DFT results

Ga3AlSb2PN [Pm] | r2SCAN meta-GGA | energy of formation: -0.26 eV/atom
Ga3Al2P2Sb3 [R3m] | r2SCAN meta-GGA | energy of formation: -0.34 eV/atom
Ti4N [Cmmm] | SCAN+rVV10 | energy of formation: -0.90 eV/atom
Ca2SrZr2O7 [I4/mmm] | DFT (PBEsol) (remark: doubtful: two programs disagree under PBEsol) | energy of formation: -3.21 eV/atom
K2HgGeSe4 [I-42m] | r2SCAN meta-GGA | energy of formation: -0.83 eV/atom
Sb3GaPAs3 [R3m] | DFT-LDA (remark: doubtful: it includes the strain energy of another functional's geometry) | energy of formation: 0.15 eV/atom
BaSn2Te3 [P-3m1] | DFT (PBEsol) | energy of formation: -0.73 eV/atom
SrCaCl2Br2 [P-1] | r2SCAN+SOC (remark: doubtful: it includes the strain energy of another functional's geometry) | energy of formation: -2.62 eV/atom
SrLa2HfO6 [R3] | DFT (PBEsol) | energy of formation: -3.38 eV/atom
SnSi3Ge4 [P3m1] | HSE06 hybrid DFT | energy of formation: 0.08 eV/atom
InAl4N5 [Imm2] | PET-OMAD-S (machine-learned potential) | energy of formation: -1.15 eV/atom
NbRu2 [I4/mmm] | RPA@r2SCAN | energy of formation: -0.04 eV/atom